Calculated properties

GaSb in F-43m, extrinsic stacking fault (ESF) on (111), image separation of 57 Å | HSE06 on r2SCAN geometries (remark: a shift away from the gap comes only from the repetition) | theoretical band gap reduction: 0.000 eV | valence band maximum relative to that of the perfect crystal: 0.012 eV | conduction band minimum relative to that of the pristine bulk: 0.012 eV
AlAs in F-43m, antiphase boundary with (110) as its boundary plane, with a lateral rigid-body shift off the ideal structure, periodically repeated every 30 Å | TASK on r2SCAN geometries (remark: not checked against measurements) | theoretical band gap reduction: 0.763 eV | valence band maximum relative to that of the perfect crystal: 0.653 eV | conduction band minimum relative to that of the pristine bulk: -0.110 eV
InP in P6₃mc, I1 stacking fault on (0001), image separation of 51 Å | r2SCAN meta-GGA (remark: not checked against measurements; a shift away from the gap comes only from the repetition) | theoretical band gap reduction: 0.006 eV | valence band maximum relative to that of the perfect crystal: -0.002 eV | conduction band minimum relative to that of the pristine bulk: -0.008 eV
AlP in F-43m, (111) nanotwin three interplanar spacings thick, for the pair of interfaces, repeat distance 57 Å | TASK on r2SCAN geometries (remark: not checked against measurements; a shift away from the gap comes only from the repetition) | theoretical band gap reduction: -0.017 eV | valence band maximum relative to that of the perfect crystal: 0.020 eV | conduction band minimum relative to that of the pristine bulk: 0.037 eV
ZnSe in F-43m, (111) coherent twin boundary, rotation twin, +2% biaxial in-plane strain (tension positive), recurring with a period of 36 Å | TASK on r2SCAN geometries (remark: not checked against measurements; a shift away from the gap comes only from the repetition) | theoretical band gap reduction: -0.014 eV | valence band maximum relative to that of the perfect crystal: -0.004 eV | conduction band minimum relative to that of the pristine bulk: 0.010 eV
GaN in F-43m, antiphase boundary with (110) as its boundary plane, with a lateral rigid-body shift off the ideal structure, periodically repeated every 30 Å | TASK on r2SCAN geometries (remark: not checked against measurements) | theoretical band gap reduction: 0.901 eV | valence band maximum relative to that of the perfect crystal: 0.852 eV | conduction band minimum relative to that of the pristine bulk: -0.049 eV
SiC in P6₃mc, single Shockley stacking fault (1SSF) (1,3) on the (0001) plane, 4H, Zhdanov sequence towards the Si face, periodic images of the fault 50 Å apart | TASK on r2SCAN geometries (remark: not checked against measurements) | theoretical band gap reduction: 0.186 eV | valence band maximum relative to that of the perfect crystal: 0.016 eV | conduction band minimum relative to that of the pristine bulk: -0.170 eV
InN in P6₃mc, (0001) I2 intrinsic stacking fault, εzz = −3% (z ∥ plane normal), enthalpy at the corresponding fixed σzz, repeat distance 50 Å | HSE06 on r2SCAN geometries (remark: not checked against measurements) | theoretical band gap reduction: 0.077 eV | valence band maximum relative to that of the perfect crystal: 0.030 eV | conduction band minimum relative to that of the pristine bulk: -0.047 eV | theoretical Eg without the fault: 0.820 eV
ZnO in P6₃mc, (10-10) IDB*, εzz = −3% (z ∥ plane normal), enthalpy at the corresponding fixed σzz, repeat distance 30 Å | TASK on r2SCAN geometries (remark: not checked against measurements; a shift away from the gap comes only from the repetition) | theoretical band gap reduction: -0.011 eV | valence band maximum relative to that of the perfect crystal: 0.005 eV | conduction band minimum relative to that of the pristine bulk: 0.017 eV
GaAs in P6₃mc, Holt-type inversion domain boundary on (10-10), image separation of 31 Å | TASK on r2SCAN geometries (remark: not checked against measurements) | theoretical band gap reduction: 0.369 eV | valence band maximum relative to that of the perfect crystal: 0.221 eV | conduction band minimum relative to that of the pristine bulk: -0.148 eV
ZnTe in F-43m, antiphase boundary with (110) as its boundary plane, 31 Å between successive planar defects, 2% biaxial in-plane compression, following lateral sliding out of the ideal configuration | HSE06 on r2SCAN geometries (remark: not checked against measurements) | theoretical band gap reduction: 1.128 eV | valence band maximum relative to that of the perfect crystal: 0.410 eV | conduction band minimum relative to that of the pristine bulk: -0.718 eV | theoretical Eg without the fault: 2.254 eV
AlN in F-43m, antiphase boundary on (110), after sliding sideways from the ideal structure, repeated every 30 Å | r2SCAN meta-GGA (remark: not checked against measurements) | theoretical band gap reduction: 3.109 eV | valence band maximum relative to that of the perfect crystal: 2.571 eV | conduction band minimum relative to that of the pristine bulk: -0.538 eV
ZnS in F-43m, coherent twin boundary on (111), a rotation twin, under 3% compressive strain along the plane's normal, counting the work against that constant stress, repeated every 36 Å | r2SCAN meta-GGA (remark: not checked against measurements; a shift away from the gap comes only from the repetition) | theoretical band gap reduction: -0.016 eV | valence band maximum relative to that of the perfect crystal: -0.006 eV | conduction band minimum relative to that of the pristine bulk: 0.010 eV
AlSb in F-43m, laterally shifted antiphase boundary on (110), with a lateral rigid-body shift off the ideal structure, periodically repeated every 31 Å | TASK on r2SCAN geometries (remark: not checked against measurements) | theoretical band gap reduction: 0.287 eV | valence band maximum relative to that of the perfect crystal: 0.209 eV | conduction band minimum relative to that of the pristine bulk: -0.077 eV
BeSe in F-43m, extrinsic stacking fault (ESF) on (111), image separation of 48 Å | HSE06 on r2SCAN geometries (remark: a shift away from the gap comes only from the repetition) | theoretical band gap reduction: -0.027 eV | valence band maximum relative to that of the perfect crystal: 0.016 eV | conduction band minimum relative to that of the pristine bulk: 0.043 eV
BP in F-43m, extrinsic stacking fault on (111), repeated every 50 Å | HSE06 on r2SCAN geometries (remark: a shift away from the gap comes only from the repetition) | theoretical band gap reduction: 0.010 eV | valence band maximum relative to that of the perfect crystal: 0.050 eV | conduction band minimum relative to that of the pristine bulk: 0.039 eV